Compound	Symmetry	Method	Result
C₁₀H₁₆Li₄N₂O₁₀	No. 2	r2SCAN and r2SCAN+rVV10	highest polar LO phonon frequency 3721 cm^-1
ordered ZnSe₀.₅S₀.₅	No. 160	r2SCAN meta-GGA	dominant Raman mode frequency 188 cm^-1; percentage contribution of the strongest mode to the total integrated Raman intensity 57; absolute Raman scattering efficiency of the strongest line 43 ×10⁻⁹ per cm per sr; spectrally integrated Raman efficiency (all bands) 75 ×10⁻⁹ per cm per sr; average electronic permittivity ε_el 5.91